First-principles data

compound  system  method  remark  energy relative to 4 perovskite SrSnO3 + 1 rock-salt SrO [meV per formula unit]
Ruddlesden-Popper Sr5Sn4O13  stress-free  LDA  not checked against measurements  -94.9